amorphous InGaZnO4, O atom (neighbours Ga at 1.85 Å (which has 4 O), Ga at 1.89 Å (4 O), In at 2.15 Å (6 O); 2.51 Å from the defect) at an O vacancy (charge +2; the missing O was bonded to 2 Ga and 1 Zn; nearest metals Zn at 1.6 Å, Ga at 2.3 Å, Ga at 2.3 Å, Ga at 2.6 Å and Ga at 3.2 Å) / HSE06 on r²SCAN geometries (remark: such values missed their lab check; a learned potential made the glass) / C_Q(¹⁷O): 4.61 MHz / asymmetry parameter of the nuclear quadrupole interaction: 0.40